LaPd4Bi (space group #216) by r2SCAN → volume 19.5 Å³/atom
Ca2ZnGe (space group #11) by r2SCAN → absorption of a small sphere in water (400 to 700 nm) 20 μm²/μm³, absorption of a small sphere in water (700 to 1350 nm) 3.2 μm²/μm³
ZrMn3P2 (space group C2/m) by r2SCAN → states at the Fermi level per eV per atom of its element (Zr 4d) 0.49, states at the Fermi level per eV per atom of its element (Mn 3d) 0.55, states at the Fermi level per eV per atom of its element (P 3p) 0.10
SrZn2AsN (space group #63) by r2SCAN → energy above hull 48 meV/atom, cohesive energy 3.05 eV/atom, density 5.82 g/cm³